Crystal  Symmetry  Case  Theory  Remark  Result
GaP  F-43m  intrinsic-type stacking fault on the (111) plane  PBEsol on r2SCAN geometries  -  electron potential-energy step across the fault, towards the cation face -0.012 eV
α-quartz SiO2  P3221  Sc on Si's site, net spin 1 μB at charge 0 and 0 μB at charge -1  r²SCAN  such values missed their lab check  lattice relaxation energy in charge state 0, starting from the relaxed structure of charge state -1 0.54 eV; Huang-Rhys parameter for charge state 0, from the relaxed geometry of charge state -1 9.3; effective mode energy in charge state 0, one-dimensional 0/-1 configuration coordinate 31 meV; lattice relaxation energy in charge state -1, starting from the relaxed structure of charge state 0 0.63 eV; Huang-Rhys parameter for charge state -1, from the relaxed geometry of charge state 0 11; effective mode energy in charge state -1, one-dimensional 0/-1 configuration coordinate 37 meV
non-crystalline In-Zn oxide of metal composition In:Zn = 2:1  -  O atom (bonded to 4 In; 2.67 Å from the defect) at an O vacancy (charge 0; the missing O was bonded to 3 In; nearest metals In at 1.7 Å, In at 1.8 Å, In at 2.8 Å, In at 3.3 Å and In at 3.7 Å)  HSE06 on r2SCAN geometries  such values missed their lab check; a learned potential made the glass; the sign means little, as η is near 1  ¹⁷O quadrupolar coupling constant C_Q 1.65 MHz
amorphous In-Ga-Zn oxide (In:Ga:Zn = 4:2:3)  -  O atom (bonded to 2 In and 2 Zn; 2.48 Å from the defect) at an O vacancy holding one H (charge +1; as H on metal; the missing O was bonded to 3 In and 1 Zn; nearest metals In at 2.1 Å, In at 2.3 Å, Zn at 2.4 Å, In at 2.7 Å and Zn at 3.1 Å)  LAK on r2SCAN geometries  such values missed their lab check; a learned potential made the glass  ¹⁷O quadrupolar coupling constant C_Q 3.62 MHz
thermal atomic layer deposition of rhodium from Rh(cod)Cp and H2O2 on the Rh(111) surface  -  doses: 10 Pa for 2 s then 100 Pa for 10 s, with 5 s purges, cod: 1,5-cyclooctadiene  a mean-field microkinetic model on r2SCAN+rVV10//rev-vdW-DF2 (worse than guessing on published processes)  this model missed its lab check; the model has no sink for the precursor's carbon, so any that stays limits growth; the slab's lower magnetic state isn't used; self-limited growth  net GPC (Rh, 300 °C) 1.4 atoms/nm²; net GPC (Rh, 400 °C) 1.5 atoms/nm²
TiAlN2  I4_1/amd  vacancy-assisted Ag migration, ordered compound, not a random alloy, X_N–V_N pair (X = migrating atom)  RPBE on r2SCAN geometries  not checked against measurements; activation energies built on it missed their lab check  migration energy in the (001) plane 3.18 eV; upper bound on the migration barrier for three-dimensional diffusion 3.53 eV; highest transition-state energy among the impurity hops, referenced to the ground-state impurity–vacancy complex 1.59 eV
InGaZnO4  P2/m  interstitial H, Ga and Zn ordered in rows, charge +1, C1 but nearly Cs symmetry, local vibrational mode: the highest of 3, mainly a stretch of O-H  r²SCAN  -  harmonic vibrational wavenumber 3652 cm⁻¹; wavenumber ν̃ in the harmonic approximation for ²H on the defect's H site 2652 cm⁻¹; ¹⁸O-labelled mode wavenumber in the harmonic approximation (label replacing one ¹⁶O at 0.97 Å from the H of the defect) 3642 cm⁻¹
quartz-type GeO2  -  H interstitial (H_i), using elemental reference phases for the atomic chemical potentials  rev-vdW-DF2 with HSE06 band edges  not checked against measurements  formation energy ΔE_f with the Fermi level at the center of the bandgap -0.74 eV; stable charge state q at midgap E_F 1 e
the gas-phase ligand exchange Rh(CH2CHCH2)(CO)2 + BH3 → RhH(CO)2 + BH2CH2CHCH2  -  -  ωB97M-V//ωB97X-D3(BJ)  not checked against measurements  reaction enthalpy ΔH_r (298 K) 90.9 kJ/mol; ΔG of reaction at 100 °C and 1 bar 71.9 kJ/mol; ΔG of reaction at 200 °C and 1 bar 66.6 kJ/mol; ΔG of reaction at 300 °C and 1 bar 61.3 kJ/mol; ΔG of reaction at 400 °C and 1 bar 55.9 kJ/mol
oxidative addition RhCl(CO)(g) + HI(g) → RhHClI(CO)(g)  -  -  ωB97M-V//ωB97X-D3(BJ)  this method missed its lab check on activation energies; part of the path wasn't followed, so the barrier may be higher  transition-state enthalpy at 298 K (relative to the separated reactants, triplet path) -13.2 kJ/mol
non-crystalline Ga-Zn oxide of metal composition Ga:Zn = 1:5  -  O atom (neighbours Ga at 1.87 Å (which has 4 O), Zn at 1.90 Å (3 O), Zn at 2.01 Å (5 O), Zn at 2.20 Å (5 O); 3.04 Å from the defect) at an O vacancy (charge +1; the missing O was bonded to 4 Zn; nearest metals Zn at 1.8 Å, Zn at 1.9 Å, Zn at 2.0 Å, Zn at 2.4 Å and Zn at 3.1 Å)  r²SCAN  not checked against measurements; a learned potential made the glass; this form is never the stable one in HSE06  ¹⁷O isotropic hyperfine coupling constant -34.2 MHz; oxygen-17 principal hyperfine parameter A of smallest magnitude -23.9 MHz; ¹⁷O hyperfine principal value (intermediate in magnitude) -24.0 MHz; largest-magnitude principal component of the oxygen-17 hyperfine interaction -54.7 MHz
amorphous In-Ga-Zn-O (In:Ga:Zn = 2:3:1)  -  Ga atom (bonded to 6 O; to 5 O without the defect; 3.72 Å from the defect) at an O vacancy holding one H (charge +1; as H on metal; the missing O was bonded to 1 In and 2 Ga; nearest metals Ga at 1.7 Å, In at 2.0 Å, Ga at 2.8 Å, Ga at 2.9 Å and Ga at 3.3 Å)  LAK on r2SCAN geometries  such values missed their lab check; a learned potential made the glass  ⁷¹Ga QCC (C_Q) -15.7 MHz